Calculated properties

r2SCAN+rVV10 run on Pca2_1 HfO2 (110) slab in vacuum (3 cation layers), polar axis c, bare (remark: not checked against measurements; it may have no barrier to the lower form; only metastable) finished: mean effective coordination number CN_eff for cation plane 1 from the top surface and its counterpart from the bottom surface = 4.85, mean effective coordination number CN_eff for cation plane 2 from the top surface and its counterpart from the bottom surface = 6.7
r2SCAN+rVV10 run on unsupported 2-cation-layer Hf0.5Zr0.5O2 (001) slab cleaved from the monoclinic P21/c phase, Hf and Zr in alternate planes, with 2 × (O replaced by 2 F) on each face per 27 Å² cell (remark: not checked against measurements) finished: effective coordination number in cation layer 1, counted from the surface with the higher vacuum level = 6.6, effective coordination number in cation layer 2, counted from the surface with the higher vacuum level = 6.5
r2SCAN+rVV10 run on Pca2_1 ZrO2 (001) slab in vacuum (6 cation layers), polar axis c, with 3 H2O taken up on each face per 27 Å² cell, faces named by its polarization as cut (remark: not checked against measurements; the film left that phase as it relaxed, and what it became depends on the search) finished: effective CN in cation plane 1, counted from the surface toward which the polarization points = 6.7, effective CN in cation plane 2, counted from the surface toward which the polarization points = 6.7, effective CN in cation plane 3, counted from the surface toward which the polarization points = 6.7, effective CN in cation plane 4, counted from the surface toward which the polarization points = 6.7, effective CN in cation plane 5, counted from the surface toward which the polarization points = 6.7, effective CN in cation plane 6, counted from the surface toward which the polarization points = 6.7
r2SCAN+rVV10 run on a free-standing (101) film of 6 cation layers cut from rutile (P42/mnm) TiO2, 2×1 cell, with 7 H2O taken up on each face per 50 Å² cell (remark: not checked against measurements; some molecules are loosely bound and turn easily; sensitive to the arrangement of H) finished: effective coordination number in cation layer 1, counted from the surface with the higher vacuum level = 5.5, effective coordination number in cation layer 2, counted from the surface with the higher vacuum level = 5.9, effective coordination number in cation layer 3, counted from the surface with the higher vacuum level = 6.0, effective coordination number in cation layer 4, counted from the surface with the higher vacuum level = 5.9, effective coordination number in cation layer 5, counted from the surface with the higher vacuum level = 6.0, effective coordination number in cation layer 6, counted from the surface with the higher vacuum level = 5.6